First-principles data

According to r²SCAN molecular dynamics, one impact of a neutral 25 eV Xe atom on Cl-passivated 2×1 Si(100) surface with each dimer atom capped by a single Cl (θ_i = 0°, b = 1.91 Å from Si at −1.2 Å and 0.14 Å from Si at −2.5 Å relative to the top, T_slab = 0 K, depth positive below the host's top atom and negative above) (remark: one trajectory, not a mean) has a rise in potential energy 576.7 fs into the simulation of 14.04 eV. At the r²SCAN molecular dynamics level, one impact of a neutral 25 eV Ar atom on pristine amorphous InGaZnO₄ surface (θ = 0° from the surface normal, impact parameter b = 0.86 Å (O, depth 2.0 Å) and 1.02 Å (Zn, depth 2.0 Å), T_slab = 0 K, depth = 0 at the topmost host atom, negative above) (remark: one trajectory, not a mean; a learned potential made the glass) shows a rise in potential energy 1.2 fs into the simulation of -0.04 eV, a rise in potential energy 7.1 fs into the simulation of -0.06 eV, a rise in potential energy 13 fs into the simulation of 0.21 eV, a rise in potential energy 19 fs into the simulation of 2.70 eV, a rise in potential energy 27.9 fs into the simulation of 14.25 eV and a rise in potential energy 50.4 fs into the simulation of 7.80 eV. At the r²SCAN molecular dynamics level, one impact of a neutral 5 eV O atom on NH₂- and NH-terminated a-Si₃N₄ (rearranged structure) (θ = 0° from the surface normal, impact parameter b = 1.12 Å (N, depth 4.2 Å) and 0.41 Å (Si, depth 5.2 Å), T_slab = 0 K, depth = 0 at the topmost host atom, negative above) (remark: the total energy wasn't well conserved; one trajectory, not a mean; a learned potential made the glass) shows a rise in potential energy 266.9 fs into the simulation of 0.33 eV. At the r²SCAN molecular dynamics level, one impact of a neutral 50 eV Kr atom on bare monoclinic HfO2(-111) (incident along the normal, on a line that passes 0.80 Å from O 1.2 Å below the top and 1.59 Å from Hf 1.2 Å below the top, slab at 0 K, depths below the host's highest atom, negative above it) (remark: one trajectory, not a mean) shows a rise in potential energy 1.2 fs into the simulation of -0.05 eV, a rise in potential energy 7.3 fs into the simulation of -0.06 eV, a rise in potential energy 13.3 fs into the simulation of 0.13 eV, a rise in potential energy 19.4 fs into the simulation of 1.58 eV, a rise in potential energy 25.7 fs into the simulation of 7.64 eV and a rise in potential energy 33 fs into the simulation of 17.62 eV. According to r²SCAN molecular dynamics, the recoil ejection of MoF from the surface of initially clean Mo(110) surface with F at a coverage of 1.2 × 10¹⁴ cm⁻² (outward-normal kick to the whole MoF group incl. shared ligands, 10 Mo-Mo and 2 F-Mo bonds to the surface, Mo 1.48 Å below the highest atom, 0.84 nm² cell, 0 K, single trajectory at 9.008 eV recoil) has a rise in potential energy 14.63 fs into the simulation of 1.24 eV, a rise in potential energy 29.58 fs into the simulation of 2.57 eV, a rise in potential energy 45.95 fs into the simulation of 3.95 eV, a rise in potential energy 62.73 fs into the simulation of 4.68 eV, a rise in potential energy 84.95 fs into the simulation of 6.03 eV and a rise in potential energy 111.1 fs into the simulation of 6.88 eV. According to r²SCAN molecular dynamics, the recoil ejection of N from the surface of TiN(111), with a full layer of F in the places of the next N (17.59 eV primary knock-on atom N, 2.45 Å deeper than the outermost atom, 6 N–Ti bonds to the slab, directed along the normal toward vacuum, 0.93 nm² cell, 0 K, one simulation) has a rise in potential energy 3.53 fs into the simulation of 2.05 eV, a rise in potential energy 7.41 fs into the simulation of 5.13 eV, a rise in potential energy 11.01 fs into the simulation of 6.58 eV, a rise in potential energy 15.86 fs into the simulation of 8.16 eV, a rise in potential energy 21.78 fs into the simulation of 8.58 eV and a rise in potential energy 27.89 fs into the simulation of 9.36 eV. At the r²SCAN molecular dynamics level, the recoil ejection of Br from the surface of initially clean Al(110) surface with Br at a coverage of 2.2 × 10¹⁴ cm⁻² (single trajectory, topmost Br bonded to 1 surface Al atom and given 3.346 eV of kinetic energy along the outward normal, 0.90 nm² supercell, T = 0 K) shows a rise in potential energy 21.57 fs into the simulation of 0.70 eV, a rise in potential energy 40.65 fs into the simulation of 1.26 eV, a rise in potential energy 71.81 fs into the simulation of 1.79 eV, a rise in potential energy 124.84 fs into the simulation of 2.40 eV, a rise in potential energy 156 fs into the simulation of 2.54 eV and a rise in potential energy 239.95 fs into the simulation of 2.69 eV.